Calculated properties

[transition-state theory on ωB97M-V//r2SCAN+rVV10] amorphous Al2O3 with 7.2 OH per nm², reaction O-H* + MoO2Cl2 → O-MoO2Cl* + HCl at a full inhibitor layer of hexanethiol (bound by HexSH + OH* → C6H13S* + H2O; 4.5 per nm²), 1.11 nm² cell, gas at 10 Pa (remark: not checked against measurements; one patch of a glass that a learned potential made; the slab has a lower form; with estimated vibrations): log10 of the net rate per site in s⁻¹, ignoring competing reactions (250 °C) = -11.4, log10 of the net rate per site in s⁻¹, ignoring competing reactions (400 °C) = -8.9, log10 of the net rate per site in s⁻¹, ignoring competing reactions (550 °C) = -7.3
[transition-state theory on rev-vdW-DF2//r2SCAN+rVV10] amorphous Si3N4 with 4.3 NH2 and 4.3 NH per nm², reaction N-H* + MoCp2H2 → N-MoH2(C5H5)* + CpH (MoCp2H2 = bis(cyclopentadienyl)dihydridomolybdenum) at a full inhibitor layer of acetylacetone (enol) (bound by Hacac + NH2* → C5H7O2* + NH3; 3.4 per nm²), less one molecule per cell,, 1.16 nm² cell, gas at 10 Pa (remark: not checked against measurements; a spectator ligand has slipped on or left its metal; its edge-sharing tetrahedra may be unusually reactive; one patch of a glass that a learned potential made; the slab has a lower form; with estimated vibrations): log10 of the net rate per site in s⁻¹, ignoring competing reactions (150 °C) = -32.1, log10 of the net rate per site in s⁻¹, ignoring competing reactions (250 °C) = -26.3, log10 of the net rate per site in s⁻¹, ignoring competing reactions (350 °C) = -22.3
[transition-state theory on optB88-vdW//r2SCAN+rVV10] bare W(110), reaction Hf(NMe2)4 → Hf(NMe2)3* + NMe2* (Hf(NMe2)4 = tetrakis(dimethylamido)hafnium) at a full inhibitor layer of pyrrole (bound by pyrrole → C4H4N* + ½ H2; 4.7 per nm²), less one molecule per cell,, 1.48 nm² cell, gas at 10 Pa (remark: not checked against measurements; the product can fall back, so it assumes a further step that takes 1 s; with estimated vibrations): log10 of the net rate per site in s⁻¹, ignoring competing reactions (150 °C) = -20.8, log10 of the net rate per site in s⁻¹, ignoring competing reactions (250 °C) = -20.5, log10 of the net rate per site in s⁻¹, ignoring competing reactions (350 °C) = -20.3
[transition-state theory on rev-vdW-DF2//r2SCAN+rVV10] clean copper (111) surface, reaction SiH2(NEt2)2 → SiH(NEt2)2* + H* (SiH2(NEt2)2 = bis(diethylamino)silane), 1.48 nm² periodic slab, gas held at 10 Pa (remark: this method missed its lab check on sticking probabilities; assumes that the H is carried off): log10 of the net rate per site in s⁻¹, ignoring competing reactions (150 °C) = 4.3, log10 of the net rate per site in s⁻¹, ignoring competing reactions (250 °C) = 4.2, log10 of the net rate per site in s⁻¹, ignoring competing reactions (350 °C) = 4.2, log10 of the net rate per site in s⁻¹, ignoring competing reactions (450 °C) = 4.1
[transition-state theory on HSE06-D3(BJ)//r2SCAN+rVV10] amorphous SiO2 surface bearing 4.1 OH groups per nm², reaction O-H* + MoCl5 → O-MoCl4* + HCl at a full inhibitor layer of butylphosphonic acid (bound by BuPO3H2 + OH* → PC4H10O3* + H2O; 3.4 per nm²), 1.45 nm² periodic slab, gas held at 10 Pa (remark: not checked against measurements; a higher saddle may lie on the way; from a constrained structure, not a true saddle; one patch of a glass that a learned potential made; the slab has a lower form; with estimated vibrations): log10 of the net rate per site in s⁻¹, ignoring competing reactions (250 °C) = -23.6, log10 of the net rate per site in s⁻¹, ignoring competing reactions (400 °C) = -18.5, log10 of the net rate per site in s⁻¹, ignoring competing reactions (550 °C) = -15.2
[transition-state theory on rev-vdW-DF2//r2SCAN+rVV10] clean ruthenium (0001) surface, reaction [CO2]H* + RuO4 → [CO2]ORuO2(OH)* at a full inhibitor layer of HCOOH (bound by HCOOH → CHO2* + ½ H2; 7.6 per nm²), 1.57 nm² periodic slab, gas held at 10 Pa (remark: not checked against measurements; with estimated vibrations): log10 of the net rate per site in s⁻¹, ignoring competing reactions (150 °C) = -0.1, log10 of the net rate per site in s⁻¹, ignoring competing reactions (250 °C) = 0.0, log10 of the net rate per site in s⁻¹, ignoring competing reactions (350 °C) = 0.0
[transition-state theory on r2SCAN+rVV10] clean TiN(100) surface, reaction Ru(EtCp)(dmpd) → Ru(dmpd)* + EtCp* (Ru(EtCp)(dmpd) = (2,4-dimethylpentadienyl)(ethylcyclopentadienyl)ruthenium) at a full inhibitor layer of acetylacetone (enol) (bound by Hacac → C5H7O2* + ½ H2; 3.4 per nm²), 1.78 nm² periodic slab, gas held at 10 Pa (remark: not checked against measurements; a surface atom is drawn up, over an unknown barrier; from a constrained structure, not a true saddle; its electronic state is in doubt; the final products' energy is unknown; with estimated vibrations): log10 of the net rate per site in s⁻¹, ignoring competing reactions (150 °C) = -57.8, log10 of the net rate per site in s⁻¹, ignoring competing reactions (250 °C) = -47.0, log10 of the net rate per site in s⁻¹, ignoring competing reactions (350 °C) = -39.6
[transition-state theory on rev-vdW-DF2//r2SCAN+rVV10] clean molybdenum (110) surface, reaction Mo(MeCp)(CO)2(NO) → Mo(MeCp)(CO)2(NO)* (between the inhibitors; Mo(MeCp)(CO)2(NO) = dicarbonyl(methylcyclopentadienyl)(nitrosyl)molybdenum) at a full inhibitor layer of butanethiol (bound by BuSH → C4H9S* + ½ H2; 5.9 per nm²), less one molecule per cell,, 1.54 nm² periodic slab, gas held at 10 Pa (remark: not checked against measurements; from a constrained structure, not a true saddle; other bonds change too; the inhibitors move aside, over an unknown barrier; the top may be a constrained point on the way into the layer; with estimated vibrations): log10 of the net rate per site in s⁻¹, ignoring competing reactions (150 °C) = -12.6, log10 of the net rate per site in s⁻¹, ignoring competing reactions (250 °C) = -10.6, log10 of the net rate per site in s⁻¹, ignoring competing reactions (350 °C) = -9.2
[transition-state theory on ωB97M-V//r2SCAN+rVV10] amorphous HfO2 with 6.7 OH per nm², reaction Hf(NMe2)4 → HfC8H24N4(H)* (in which the surface's O-H bond parts, with what it took from the surface in brackets; Hf(NMe2)4 = tetrakis(dimethylamido)hafnium) at a full inhibitor layer of pyrrole (bound by pyrrole + OH* → C4H4N* + H2O; 3.3 per nm²), 1.19 nm² cell, gas at 10 Pa (remark: not checked against measurements; from a constrained structure, not a true saddle; one patch of a glass that a learned potential made; the product can fall back, so it assumes a further step that takes 1 s; the top may be a constrained point on the way into the layer; with estimated vibrations): log10 of the net rate per site in s⁻¹, ignoring competing reactions (150 °C) = -0.2, log10 of the net rate per site in s⁻¹, ignoring competing reactions (250 °C) = -2.9, log10 of the net rate per site in s⁻¹, ignoring competing reactions (350 °C) = -5.8